DFT results

C10H10Br4N2Pt (C2/m)
functional: HISS
mean electron mass: 2.50 electron masses

BaPbSn2O6 (Amm2), +0.5% biaxial strain in the (001) plane
functional: GGA-PBEsol
volume: 14 Å³ per atom